Within DFT-r2SCAN, Ti₆SiTe₂ [No. 189] is found to have a magnetization M of 0.27 μB per atom.

Within DFT-r2SCAN, Sr₂Pd₃PtSb₄ [No. 115] is found to have a resistivity–mean free path product along the worst axis of 48.6 ×10⁻¹⁶ Ω m².